Calculated properties

When PtCo<sub>3</sub>Fe<sub>3</sub>Mn (Pmm2, #25) (+1.6% biaxial strain in the (010) plane) is calculated with DFT (r2SCAN), the magnetic moment is 2.27 μ_B/atom.